[r2SCAN meta-GGA] LiCo2Ni2 (space group P-3m1) (remark: the magnetic order is undecided): largest site-resolved magnetic moment = 1.90 Bohr magnetons, μ0M = 0.99 T, magnitude of the spin polarization at the Fermi level = 66 %, energy advantage of parallel spin alignment over the best alternative arrangement = 3 meV per magnetic atom
[r2SCAN meta-GGA] Th3MnSi5 (space group P6/mmm): largest site-resolved magnetic moment = 2.83 Bohr magnetons, μ0M = 0.00 T, magnitude of the spin polarization at the Fermi level = 0.00 %, energy advantage of parallel spin alignment over the best alternative arrangement = -69 meV per magnetic atom